Crystal & Case & Theory & Remark & Initial-state contribution to the O 1s binding energy shift from the average over O atoms in the defect-free film [eV] & Initial-state O 1s core-level shift (CLS) from the same atom's binding energy in the pristine structure [eV] \\
\hline
low-density a-InGaZnO$_4$ (ρ = 5.24 g/cm³) & O atom (bonded to 2 In and 2 Zn; 3.68 Å from the defect) at an O vacancy (charge 0; the missing O was bonded to 1 In, 1 Ga and 1 Zn; nearest metals In at 1.4 Å, Ga at 1.4 Å, Zn at 2.6 Å, Zn at 3.4 Å and Zn at 3.5 Å) & DFT-r2SCAN & not checked against measurements; a learned potential made the glass; with the core hole its sign may differ & -0.13 & 0.07 \\